Crystal; Symmetry; Case; Functional; Remark; Result; expt.
InGaTe₅ (indium gallium telluride); #82; (100)-oriented surface, 4.0 Å thick film; RPBE; -; electron affinity 4.72 eV; -
zincblende GaAs; #216; neutral vacancy on the Ga sublattice, 32-atom host supercell; PBE+D3(BJ); doubtful: the moment doesn't fit the electron count, so bands are partly filled on this k-mesh; "calculated largest eigenvalue gap in the neighborhood of the Fermi level 0.299 eV; calculated energy gap between occupied and unoccupied states 0.000 eV"; undoped GaAs (zincblende, F-43m): band gap 1.43 eV
luzonite-type Ga₃InP₄; -; -; DFT (PBEsol); -; "transverse sound velocity vt of the polycrystalline aggregate 3.249 km s⁻¹; ΘD (elastic) 387.6 K"; -
TaNb3O8; Cmmm; neutral O vacancy (site 2 of 3), 24-atom cell; DFT (PBEsol); -; average DOS within approximately ±0.4 eV of the Fermi level 0.291 states/eV per atom; -